## In₅GaP₆ (space group #115)
LDA results
electron effective mass m*: 0.04 m_0

## K₂SnBrClI₄ (space group #107)
r²SCAN+D3(BJ) results
electron effective mass m*: 0.26 m_0

## GaAlN₂ (space group #156)
PBEsol results
electron effective mass m*: 0.25 m_0

## cubic strontium hafnate (space group #221)
GLLB-SC results
electron effective mass m*: 0.58 m_0

## KNa7B4O10 (space group P1)
PBE+D3(BJ) results
electron effective mass m*: 0.52 m_0

## ScHf₂NbO₈ (space group #35)
LDA results
remark: doubtful
electron effective mass m*: 0.98 m_0

## Hf₂S₃Se (space group #156), ε_biax = +3% in the (0001) plane, all other strains zero
PBE results
electron effective mass m*: 0.70 m_0

## GaAl3O6 (space group R3), +2.4% biaxial strain in the (0001) plane
PBE results
electron effective mass m*: 0.34 m_0

## In3GaSe3S, sheet, +0.75% biaxial strain in its plane
PBE results
electron effective mass m*: 0.19 m_0

## ZnSnO₃ (zinc metastannate) (space group #12), P = 6 GPa
PBE results
remark: doubtful: the differences between the cells may be largely numerical noise or rounding
electron effective mass m*: 0.18 m_0

## Zr₂GeSiO₈ (space group #82)
r2SCAN results
remark: doubtful
electron effective mass m*: 1.91 m_0

## GaAl₂BN₄ (space group #6)
PBE results
electron effective mass m*: 0.34 m_0

## LiMgP (space group #129)
PBEsol results
electron effective mass m*: 0.43 m_0

## SnGeSi2O8 (space group Imm2), at 10 GPa
PBE results
electron effective mass m*: 0.33 m_0

## Li₃PS₄ (lithium thiophosphate) (space group #121), biaxial ε∥ = +0.75%, (110) plane
PBE+D3(BJ) results
remark: doubtful
electron effective mass m*: 1.12 m_0

## ScGaAl₂N₄ (space group #6), biaxial ε∥ = +0.8%, (001) plane
mBJ results
electron effective mass m*: 0.36 m_0

## ScPb₂TaO₆ (space group #25)
mBJ results
electron effective mass m*: 0.39 m_0

## Li₂AgAlN₂ (space group #31), P = 3 GPa
PBE results
electron effective mass m*: 0.31 m_0

## Ga₅P₄As (space group #160), +1.6% [1-100] uniaxial strain, lateral dimensions fixed
PBEsol results
electron effective mass m*: 0.19 m_0

## Hf2ZrS2Se4 (space group Cm)
LDA results
remark: doubtful
electron effective mass m*: 0.51 m_0

## hexagonal lanthana (space group #164)
PBE results
remark: doubtful
electron effective mass m*: 1.50 m_0

## TaNb₃N₄ (space group #5), shear strain of +2.25% between the [100] and [001] directions
PBEsol results
remark: doubtful: the k-points may have missed a band edge, or a crossing of bands
electron effective mass m*: 0.49 m_0

## double perovskite Ba2ScTaO6 (space group Fm-3m)
r2SCAN results
electron effective mass m*: 0.57 m_0

## tetragonal YOCl (space group P4/nmm), +3% biaxial strain in the (001) plane
PBEsol results
electron effective mass m*: 0.79 m_0